Task: estimate the DFT-PBEsol result for Ti4IrPt3Ge4 (P-43m).
Answer: electronic DOS in a window of about ±0.4 eV centered on the Fermi energy 0.732 states/eV per atom, shear modulus (VRH average) 50.15 GPa, E_Hill 137.0 GPa, highest phonon frequency at q = 0 for the cell used in the calculation 286.2 cm^-1, energy relative to the composition-weighted average of TiPtGe and TiIrGe in their F-43m forms -1.998 meV per atom and Poisson's ratio from the Hill-averaged bulk and shear moduli 0.366